Calculated properties

crystal  symmetry  case  functional  work function φ [eV]
cubic Mg₇O₈V  #225  (100) slab  DFT (r2SCAN)  3.00
tetragonal BiO₂Y₂  #139  (001) slab  DFT (r2SCAN)  5.34
monoclinic N₃O₂Sc₅  #12  (010) slab  DFT (r2SCAN)  1.50
tetragonal ReTa₂  #139  (110) slab  DFT (r2SCAN)  4.66
orthorhombic MgPtSi  #62  (210) slab  DFT (r2SCAN)  4.33
orthorhombic B₂GeNi₆  #71  (101) slab, treated as non-magnetic  DFT (r2SCAN)  5.05
MnRhPdGa  P21/m  (001) surface  DFT (r2SCAN)  4.71
tetragonal Ba₄OZn  #129  (112) slab  DFT (r2SCAN)  2.38
hexagonal Mg₂Ni₃Pt  #194  (10-10) slab  DFT (r2SCAN)  3.61
Ca3Lu2Ge5  Pnma  (301) surface  DFT (r2SCAN)  2.74
rhombohedral ordered W₀.₈₇₅Mo₀.₁₂₅  #166  (01-12) slab  DFT (r2SCAN)  4.84
hexagonal CHfO₂Sc₂  #194  (10-12) slab  DFT (LDA)  3.35